Simulation summary

At the r2SCAN level, B4CoMn3 (No. 6) shows an elastic constant (C11) of 510 GPa, an elastic constant (C12) of 152 GPa, an elastic constant (C13) of 146 GPa, an elastic constant (C22) of 522 GPa, an elastic constant (C23) of 182 GPa and an elastic constant (C33) of 374 GPa.
At the r²SCAN+rVV10 level, RhS6Te2 (No. 12) shows an elastic constant (C11) of 31.0 GPa, an elastic constant (C12) of 12.5 GPa, an elastic constant (C13) of 18.9 GPa, an elastic constant (C22) of 137 GPa, an elastic constant (C23) of 28.9 GPa and an elastic constant (C33) of 68.5 GPa.
According to r2SCAN, MoRu4Al3 (P4/mmm) has an elastic constant (C11) of 416 GPa, an elastic constant (C12) of 161 GPa, an elastic constant (C13) of 156 GPa, an elastic constant (C33) of 426 GPa, an elastic constant (C44) of 114 GPa and an elastic constant (C66) of 137 GPa.
At the r2SCAN level, O9P3Sb (No. 20) (remark: elastically unstable) shows an elastic constant (C44) of 8.1 GPa, an elastic constant (C55) of -3.4 GPa and an elastic constant (C66) of -4.9 GPa.
At the r2SCAN level, BaO7P2Pd (No. 62) shows an elastic constant (C44) of 20.1 GPa, an elastic constant (C55) of 35.6 GPa and an elastic constant (C66) of 17.7 GPa.
At the r2SCAN level, In6TiZr5 (No. 71) shows an elastic constant (C11) of 144 GPa, an elastic constant (C12) of 74.0 GPa, an elastic constant (C13) of 77.2 GPa, an elastic constant (C22) of 143 GPa, an elastic constant (C23) of 75.4 GPa and an elastic constant (C33) of 143 GPa.
According to r²SCAN+rVV10, BiRb2S4Y (No. 10) has an elastic constant (C46) of 12.9 GPa.
According to r2SCAN, CO2Y3 (No. 71) has an elastic constant (C11) of 293 GPa, an elastic constant (C12) of 67.3 GPa, an elastic constant (C13) of 86.5 GPa, an elastic constant (C22) of 327 GPa, an elastic constant (C23) of 66.3 GPa and an elastic constant (C33) of 272 GPa.
At the r2SCAN level, Sc5Sb4Se (Immm) shows an elastic constant (C44) of 32.4 GPa, an elastic constant (C55) of 68.6 GPa and an elastic constant (C66) of 33.4 GPa.
According to r2SCAN, Ba7F8In2Se6 (No. 12) has an elastic constant (C44) of 20.9 GPa, an elastic constant (C55) of 15.9 GPa, an elastic constant (C66) of 23.1 GPa, an elastic constant (C15) of 0.5 GPa, an elastic constant (C25) of -10.9 GPa and an elastic constant (C35) of 6.7 GPa.
At the r2SCAN level, Ba3AlO4 (Pnma) shows an elastic constant (C11) of 101 GPa, an elastic constant (C12) of 44.9 GPa, an elastic constant (C13) of 36.8 GPa, an elastic constant (C22) of 122 GPa, an elastic constant (C23) of 52.8 GPa and an elastic constant (C33) of 86.0 GPa.
According to r²SCAN+rVV10, C8H7N5O2 (No. 2) has an elastic constant (C11) of 17.6 GPa, an elastic constant (C12) of 6.5 GPa, an elastic constant (C13) of 5.1 GPa, an elastic constant (C22) of 21.0 GPa, an elastic constant (C23) of 16.7 GPa and an elastic constant (C33) of 24.1 GPa.